{"formula": "SnGe6Si", "sg": "I-4", "case": "+3% biaxial strain in the (001) plane", "xc": "GFN1-xTB (tight binding)", "remark": "without LO-TO splitting", "top zone-centre optical mode [cm-1]": 287}
{"formula": "GePb5C2", "sg": "No. 25", "xc": "HSE", "remark": "without LO-TO splitting", "top zone-centre optical mode [cm-1]": 554}